- gas-phase dissociative ionization e⁻ + Ni(CO)(PMe3) → Ni(CO)⁺ + PMe3 + 2 e⁻: r2SCAN-D4//ωB97X-D3(BJ) (remark: not checked against measurements; the double hybrid and the other functionals disagree) thermodynamic threshold energy at 0 K 10.18 eV
- the gas-phase dissociative ionization e⁻ + RuEt(CO) → RuEt + CO⁺ + 2 e⁻: r2SCAN-D4//ωB97X-D3(BJ) (remark: not checked against measurements; a species has a lower, rearranged form) thermodynamic threshold energy at 0 K 16.53 eV
- electron attachment to an isolated Ru(PF₃)₃ molecule with dissociation into neutral Ru(PF₃)₂ and the PF₃⁻ anion: PBE0-D3(BJ)//ωB97X-D3(BJ) (remark: not checked against measurements; a ground state's spin is unsure) thermodynamic threshold energy at 0 K 1.90 eV
- gas-phase DI channel e⁻ + FeBr(CO) → 2e⁻ + Fe(CO)⁺ + Br: PBE0-D3(BJ)//ωB97X-D3(BJ) (remark: not checked against measurements) thermodynamic threshold energy at 0 K 10.99 eV
- gas-phase ion-pair formation e⁻ + RuMe(CO)2 → RuMe(CO)⁻ + CO⁺ + e⁻: CCSD(T)//ωB97X-D3(BJ) (remark: not checked against measurements; a ground state's spin is unsure) thermodynamic threshold energy at 0 K 14.34 eV
- gas-phase ion-pair formation e⁻ + SiH(OMe)2 → Si(OMe)2⁺ + H⁻ + e⁻: CCSD(T)//ωB97X-D3(BJ) (remark: not checked against measurements) thermodynamic threshold energy at 0 K 9.56 eV
- B(OH) + H⁻ channel of DEA to gaseous BH(OH): B2GP-PLYP-D3(BJ)//ωB97X-D3(BJ) (remark: not checked against measurements) thermodynamic threshold energy at 0 K 1.88 eV
- gas-phase DI channel e⁻ + VO(NH₂)₃ → 2e⁻ + V(NH₂)₃⁺ + O: PBE0-D3(BJ)//ωB97X-D3(BJ) (remark: not checked against measurements) thermodynamic threshold energy at 0 K 12.89 eV
- the gas-phase dissociative electron attachment e⁻ + TaCl2Br → TaClBr + Cl⁻: PBE0-D3(BJ)//ωB97X-D3(BJ) (remark: not checked against measurements; a ground state's spin is unsure) thermodynamic threshold energy at 0 K 1.20 eV
- the gas-phase dissociative electron attachment e⁻ + SnH3(OSiMe3) → SnH2(OSiMe3)⁻ + H: B2GP-PLYP-D3(BJ)//ωB97X-D3(BJ) (remark: not checked against measurements) thermodynamic threshold energy at 0 K 0.76 eV
- the gas-phase ion-pair formation e⁻ + Li(Me-amd) → Li⁺ + Me-amd⁻ + e⁻, Me-amd: N,N'-dimethylacetamidinato: B2GP-PLYP-D3(BJ)//ωB97X-D3(BJ) (remark: not checked against measurements) thermodynamic threshold energy at 0 K 7.53 eV
- the gas-phase ion-pair formation e⁻ + VO2Br → VOBr⁺ + O⁻ + e⁻: ωB97M-V//ωB97X-D3(BJ) (remark: not checked against measurements; unsure, as CCSD(T) disagrees) thermodynamic threshold energy at 0 K 12.28 eV
- the gas-phase ion-pair formation e⁻ + Fe(CO)4(OH2) → Fe(CO)4⁻ + H2O⁺ + e⁻: ωB97M-V//ωB97X-D3(BJ) (remark: not checked against measurements; the double hybrid and the other functionals disagree) thermodynamic threshold energy at 0 K 10.89 eV
- gas-phase dissociative electron attachment e⁻ + Te(iPr)2 → Te(iPr)⁻ + iPr: ωB97M-V//ωB97X-D3(BJ) (remark: not checked against measurements) thermodynamic threshold energy at 0 K 0.30 eV
- gas-phase dissociative electron attachment e⁻ + In(O)Me → InO + CH3⁻: r2SCAN-D4//ωB97X-D3(BJ) (remark: not checked against measurements) thermodynamic threshold energy at 0 K 2.28 eV
- gas-phase dissociative ionization e⁻ + B(OEt)2 → B(OEt) + OEt⁺ (rearranged) + 2 e⁻: ωB97M-V//ωB97X-D3(BJ) (remark: not checked against measurements) thermodynamic threshold energy at 0 K 9.68 eV
- gas-phase dissociative electron attachment e⁻ + Hf(iPr)(OMe)3 → Hf(OMe)3⁻ + iPr: B2GP-PLYP-D3(BJ)//ωB97X-D3(BJ) (remark: not checked against measurements) thermodynamic threshold energy at 0 K 2.61 eV
- gas-phase dissociative electron attachment e⁻ + 4-NCC6H4NH2 → C6H6N⁻ (SMILES Nc1cc[c]cc1) + CN, parent molecule: 4-aminobenzonitrile: r2SCAN-D4//ωB97X-D3(BJ) (remark: not checked against measurements) thermodynamic threshold energy at 0 K 5.02 eV
- gas-phase dissociative electron attachment e⁻ + AcOtBu → CH3C(O)OC(CH3)2⁻ + CH3, parent molecule: tert-butyl acetate: ωB97M-V//ωB97X-D3(BJ) (remark: not checked against measurements) thermodynamic threshold energy at 0 K 3.20 eV
- OsO₃ + F⁻ channel of DEA to gaseous OsO₃F: r2SCAN-D4//ωB97X-D3(BJ) (remark: not checked against measurements) thermodynamic threshold energy at 0 K -0.19 eV
- gas-phase ion-pair formation e⁻ + MgEt2 → MgEt⁺ + C2H5⁻ + e⁻: CCSD(T)//ωB97X-D3(BJ) (remark: not checked against measurements) thermodynamic threshold energy at 0 K 9.02 eV
- gas-phase reaction e + AlH → H⁺ + Al + 2e: r2SCAN-D4//ωB97X-D3(BJ) (remark: not checked against measurements) thermodynamic threshold energy at 0 K 16.51 eV
- gas-phase electron-impact dissociative ionization OCH₂CF₃ + e⁻ → O⁺ + CF₃CH₂ + 2e⁻, parent molecule: 2,2,2-trifluoroethoxyl radical: ωB97M-V//ωB97X-D3(BJ) (remark: not checked against measurements; unsure, as CCSD(T) disagrees) thermodynamic threshold energy at 0 K 17.74 eV
- gas-phase dissociative ionization e⁻ + ZnEt2(NHMe2) → ZnEt2⁺ + HNMe2 + 2 e⁻: r2SCAN-D4//ωB97X-D3(BJ) (remark: not checked against measurements) thermodynamic threshold energy at 0 K 8.28 eV
- gas-phase ion-pair formation e⁻ + ZnEt(nPr) → ZnEt⁻ + nPr⁺ (rearranged) + e⁻: r2SCAN-D4//ωB97X-D3(BJ) (remark: not checked against measurements) thermodynamic threshold energy at 0 K 9.18 eV
- gas-phase dissociative electron attachment e⁻ + ZnMe(vinyl) → Zn(vinyl) + CH3⁻: r2SCAN-D4//ωB97X-D3(BJ) (remark: not checked against measurements) thermodynamic threshold energy at 0 K 3.10 eV
- gas-phase dissociative ionization e⁻ + C6HF5 → C6HF4 (SMILES Fc1[c]cc(F)c(F)c1F) + F⁺ + 2 e⁻, parent molecule: pentafluorobenzene: ωB97M-V//ωB97X-D3(BJ) thermodynamic threshold energy at 0 K 22.81 eV
- gas-phase dissociative ionization e⁻ + AlH3(OMe2) → AlH3 + Me2O⁺ + 2 e⁻: ωB97M-V//ωB97X-D3(BJ) (remark: not checked against measurements) thermodynamic threshold energy at 0 K 10.70 eV
- TaO₂⁻ formation through loss of neutral OH in DEA to gaseous TaO₂(OH): r2SCAN-D4//ωB97X-D3(BJ) (remark: not checked against measurements) thermodynamic threshold energy at 0 K 2.94 eV
- gas-phase dissociative electron attachment e⁻ + Ga(C5Me5)Me2 → GaMe2 + C5Me5⁻: B2GP-PLYP-D3(BJ)//ωB97X-D3(BJ) (remark: not checked against measurements) thermodynamic threshold energy at 0 K 1.56 eV
- gas-phase reaction e + ScH → H⁺ + Sc + 2e: PBE0-D3(BJ)//ωB97X-D3(BJ) (remark: not checked against measurements; a ground state's spin is unsure) thermodynamic threshold energy at 0 K 15.94 eV
- gas-phase ion-pair formation e⁻ + NEt3 → CH3CH2N(CH2)CH2CH3⁺ + CH3⁻ + e⁻, parent molecule: triethylamine: CCSD(T)//ωB97X-D3(BJ) (remark: not checked against measurements) thermodynamic threshold energy at 0 K 8.54 eV